Q: What does r2SCAN on HSE06 geometries give for Cu at an interstitial site in zinc-blende Si0.5Ge0.5 (an ordered alloy, charge 0, spin 1/2, about Td symmetry, nucleus: Ge with 4 Si at 2.40 Å, 4.81 Å from the atom with the most spin, mean of 4 alike) (remark: probably depends on the cell's size)?
A: The spin density integrated over the atom's Voronoi cell is 0.001 electrons.

Task: estimate the ωB97M-V//ωB97X-D3(BJ) result for the gas-phase dissociation Cu(acac)(C2H4)⁺ → Cu(C2H4)⁺ + acac (acac: acetylacetonato) (remark: not checked against measurements).
Answer: dissociation energy at 0 K 2.80 eV

Q: What does r2SCAN+rVV10 on rev-vdW-DF2 geometries give for an ordered monolayer of the silanetriol C6H7F9O3Si (O-H* + R-Si(OH)3 → O-Si(OH)2R* + H2O, R = 1H,1H,2H,2H-perfluorohexyl) on OH-terminated α-cristobalite SiO2(101) (single silanols, 4.9 nm⁻²) (2.45 molecules per square nanometre, with 1 in the computational cell) (remark: not checked against measurements; the silanes aren't cross-linked)?
A: The ΔE_rxn per molecule (vs uncoated surface + gas, negative if favourable) is -1.28 eV.

Task: estimate the DFT-r2SCAN result for Na on Zn's site next to interstitial H in wurtzite ZnO (P63mc) (charge 0, Cs symmetry, atom: the defect's H, with 1 O as neighbours).
Answer: largest principal self-force constant with all other atoms frozen 44.7 eV/Å², on-site IFC (intermediate axis, other atoms fixed) 2.80 eV/Å², on-site force constant along the softest direction (all other atoms fixed) 2.49 eV/Å² and harmonic ZPE(H) − ZPE(D) 91 meV

Q: What does r2SCAN+rVV10//rev-vdW-DF2 give for atomic H adlayer on Pt(111) (simulation cell of 1.29 nm² in the surface plane)?
A: The mean formation energy per adsorbate at 0.8 per nm², against H2(g) is -0.61 eV, the mean formation energy per adsorbate at 2.3 per nm², against H2(g) is -0.59 eV, the mean formation energy per adsorbate at 4.7 per nm², against H2(g) is -0.57 eV, the mean formation energy per adsorbate at 7.0 per nm², against H2(g) is -0.56 eV, the mean formation energy per adsorbate at 9.3 per nm², against H2(g) is -0.54 eV and the mean formation energy per adsorbate at 11.7 per nm², against H2(g) is -0.52 eV.

Task: estimate the rev-vdW-DF2 result for a single Sn_Si defect 1.5 Å beneath the Si-terminated CoSi2(111) surface (remark: metastable, as the impurity lies lower away from the site).
Answer: vertical offset of Sn above the highest atoms of the clean substrate -1.41 Å, displacement Δr of Sn from its nominal lattice site 0.05 Å, closest tin–cobalt contact distance 2.44 Å, closest tin–silicon contact distance 2.73 Å, net charge on tin (Bader partitioning) 0.51 e and maximum displacement of the host atoms 0.21 Å

Q: What does DD-PBE0 on HSE06 geometries give for the F–H complex (F_O–H_i) in monoclinic HfO2 (charge +1, spin 1/2, on the O site with 3 Hf at a mean 2.08 Å, about C1 symmetry, nucleus: Hf with 7 O at 2.05 to 2.27 Å, 5.66 Å from the atom with the most spin) (remark: hardly checked against measurements for such a metal; this charge is never the stable one; the orbital term is left out, and may be large; the isotropic part lacks core polarization)?
A: The isotropic hyperfine coupling constant of ¹⁷⁷Hf is 16.6 MHz and the ¹⁷⁷Hf dipolar HFC A_dip (A∥ = A_iso + 2A_dip) is -0.41 MHz.

Task: estimate the transition-state theory on rev-vdW-DF2//r2SCAN+rVV10 result for the reaction HfI4 → HfI4* (between the inhibitors) at a full inhibitor layer of acetylacetone (enol) (bound by Hacac → C5H7O2* + ½ H2; 2.7 per nm²) on clean (111) facet of Cu (10 Pa gas pressure, 1.48 nm² cell) (remark: not checked against measurements; from a constrained structure, not a true saddle; the inhibitors move aside, over an unknown barrier; the top may be a constrained point on the way into the layer; with estimated vibrations).
Answer: common logarithm of the forward reaction rate coefficient (per second, from the adsorbed state) at 250 °C 8.9

Task: estimate the DD-PBE0 on HSE06 geometries result for a vacancy of Al in α-Al2O3 (R-3c) (charge +3, spin 2, about C1 symmetry, nucleus: O with 3 Al at 1.84 to 1.94 Å, 2.73 Å from the atom with the most spin) (remark: a lower, rearranged state exists; the state is in doubt; the ground state is unsure).
Answer: isotropic part of the ¹⁷O hyperfine tensor -14.4 MHz, anisotropic ¹⁷O hyperfine coupling constant b (A∥ = a + 2b) -29.0 MHz, nuclear quadrupole coupling constant of ¹⁷O -11.6 MHz and spin density integrated over the atom's Voronoi cell 0.730 electrons

Task: estimate the DFT-r2SCAN result for the 22 non-hydroxyl O atoms (those within 4 Å of the defect) at an O vacancy holding two H (charge +2; as one H on metal and a hydroxyl; the missing O was bonded to 4 In and 1 Zn; nearest metals Zn at 2.0 Å, In at 2.3 Å, In at 2.6 Å, In at 2.7 Å and In at 2.8 Å) in non-crystalline In-Zn oxide of metal composition In:Zn = 5:1 (remark: not checked against measurements; a learned potential made the glass; without the cell's charged background, about 0.2 eV higher per unit of positive charge).
Answer: site-averaged initial-state O 1s CLBE shift relative to the same sites without the defect 0.15 eV

Task: estimate the DD-r2SCAN result for substitutional Al in cubic diamond (C) (spin magnetic moments of 2 and 1 μB in charge states +1 and 0, respectively) (remark: such values missed their lab check).
Answer: relaxation energy in charge state +1, from the equilibrium geometry of charge state 0 0.17 eV, S_HR in charge state +1, from the geometry of charge state 0 2.0, ħω_eff, charge state q = +1, along the +1/0 configuration coordinate 88 meV, relaxation energy in charge state 0, from the equilibrium geometry of charge state +1 0.23 eV, S_HR in charge state 0, from the geometry of charge state +1 2.0 and ħω_eff, charge state q = 0, along the +1/0 configuration coordinate 113 meV

Task: estimate the PBEsol on r2SCAN geometries result for an extra Co atom in fluorosilicate glass (SiOF) with 7% F (averaged over cells with only the lowest-energy site of each counted) (remark: not checked against measurements; the glass is a bond-switching model).
Answer: trap level E_t − E_v (1+/2+) 1.32 eV, trap level E_t − E_v (0/1+) 3.79 eV and trap level E_t − E_v (1−/0) 4.30 eV

Task: estimate the CCSD(T)//ωB97X-D3(BJ) result for the splitting of a free CFClBr molecule into neutral CClBr and F fragments (remark: not checked against measurements).
Answer: BDE at 0 K 4.09 eV

Task: estimate the RPBE-D3//r2SCAN+rVV10 result for Ta(NMe2)5 adsorbed on bare AlN(10-10) (molecular adsorption, coverage 0.59 nm⁻²) (remark: not checked against measurements; partly dissociated, with a bond stretched by over 18%; at best metastable, as a reacted form is lower in r2SCAN+rVV10).
Answer: E_ads (negative for stable adsorption) -2.90 eV

Task: estimate the DD-r2SCAN result for the vacancy–vacancy complex (Vac_C–Vac_C) in 4H-SiC (on a hexagonal C lattice site and a quasi-cubic C lattice site, respectively, total spin moment 0 μB in the +2 charge state and 1 μB in the +1 charge state) (remark: from an extrapolated curve; such barriers missed their lab check, and real ones can be far lower).
Answer: classical barrier for electron capture at charge state +2 (configuration-coordinate diagram) 1.14 eV

Task: estimate the r2SCAN+rVV10//rev-vdW-DF2 result for atomic Al adlayer on Co(0001) (simulation cell of 0.85 nm² in the surface plane) (remark: not checked against measurements; its magnetic state may differ from rev-vdW-DF2's).
Answer: E_f per adsorbate at 9.4 nm⁻² (average, referenced to bulk Al) -0.62 eV, E_f per adsorbate at 11.8 nm⁻² (average, referenced to bulk Al) -0.67 eV, E_f per adsorbate at 14.1 nm⁻² (average, referenced to bulk Al) -0.68 eV, E_f per adsorbate at 15.3 nm⁻² (average, referenced to bulk Al) -0.64 eV and E_f per adsorbate at 18.8 nm⁻² (average, referenced to bulk Al) -0.31 eV